## layer of atomically adsorbed oxygen on the (010) face of NiSi terminated by Ni and Si (indexed with b < a < c), simulation cell of 1.16 nm² in the surface plane
harmonic free energies on optB88-vdW//rev-vdW-DF2 results
remark: not checked against measurements; rough, and ignores reactions; a lower bound, as no denser layer was counted
equilibrium adlayer density at 200 °C in 10 Pa O<sub>2</sub>: 17.3 per nm²
equilibrium adlayer density at 300 °C in 10 Pa O<sub>2</sub>: 17.3 per nm²
equilibrium adlayer density at 400 °C in 10 Pa O<sub>2</sub>: 17.3 per nm²

## NH<sub>3</sub> adlayer on the Mo/Si-terminated (110) surface of tetragonal MoSi<sub>2</sub>, simulation cell of 1.25 nm² in the surface plane
harmonic free energies on RPBE//rev-vdW-DF2 results
remark: not checked against measurements; rough, and ignores reactions
equilibrium adlayer density at 200 °C in 10 Pa NH<sub>3</sub>: 0.0 per nm²
equilibrium adlayer density at 300 °C in 10 Pa NH<sub>3</sub>: 0.0 per nm²
equilibrium adlayer density at 400 °C in 10 Pa NH<sub>3</sub>: 0.0 per nm²

## Cl-covered CoSi<sub>2</sub>(110) surface with Co/Si termination (atomic Cl adlayer), simulation cell of 1.21 nm² in the surface plane
harmonic free energies on RPBE//rev-vdW-DF2 results
remark: not checked against measurements; rough, and ignores reactions
equilibrium adlayer density at 200 °C in 10 Pa Cl<sub>2</sub>: 9.9 per nm²
equilibrium adlayer density at 300 °C in 10 Pa Cl<sub>2</sub>: 9.9 per nm²
equilibrium adlayer density at 400 °C in 10 Pa Cl<sub>2</sub>: 9.9 per nm²